{"formula": "SrLaSn6", "sg": "R-3m", "xc": "r2SCAN meta-GGA", "mean Bader effective charge Q_B of Sr [e]": 1.32, "mean Bader effective charge Q_B of La [e]": 1.38, "mean Bader effective charge Q_B of Sn [e]": -0.45}
{"formula": "CsRbCdCl4", "sg": "#107", "xc": "r2SCAN+rVV10", "average electron effective mass [m₀]": 0.51}
{"formula": "LaCu6Au6", "sg": "Immm", "xc": "r2SCAN meta-GGA", "ε″ (interband, 3 eV)": 11, "ε″ (interband, 5 eV)": 5.3}
{"formula": "La2Ni3AgSb4", "sg": "#115", "xc": "r2SCAN meta-GGA", "lanthanum 5d occupation number per atom": 2.3, "centre of gravity of the occupied La 5d states with respect to the Fermi energy [eV]": -2.85, "lanthanum 4f occupation number per atom": 0.2, "centre of gravity of the occupied La 4f states with respect to the Fermi energy [eV]": -1.68, "nickel 3d occupation number per atom": 9.0, "centre of gravity of the occupied Ni 3d states with respect to the Fermi energy [eV]": -1.90}
{"formula": "BaSrZn2In2", "sg": "#164", "xc": "r2SCAN meta-GGA", "magnitude of the Sr quadrupole coupling constant [MHz]": 22.8, "highest zero-field quadrupole resonance frequency of the Sr nuclei [MHz]": 3.81, "Zn-site V_zz [×10²¹ V/m²]": 6.08, "electric field gradient asymmetry η at the zinc nucleus": 0.00, "magnitude of the Zn quadrupole coupling constant [MHz]": 17.9, "highest zero-field quadrupole resonance frequency of the Zn nuclei [MHz]": 5.38}
{"formula": "Sc2IrPt3Sn4", "sg": "#115", "xc": "r2SCAN meta-GGA", "Sc-site V_zz [×10²¹ V/m²]": 1.03, "electric field gradient asymmetry η at the scandium nucleus": 0.29, "magnitude of the Sc quadrupole coupling constant [MHz]": 5.50, "highest zero-field quadrupole resonance frequency of the Sc nuclei [MHz]": 1.17}
{"formula": "Ho3Ag4Sn4", "sg": "#71", "xc": "r2SCAN meta-GGA", "V/N [Å³ per atom]": 22.9}
{"formula": "Cs3PmSb2O6", "sg": "#164", "xc": "r2SCAN meta-GGA", "energy separation between the two highest valence bands [eV]": 0.68}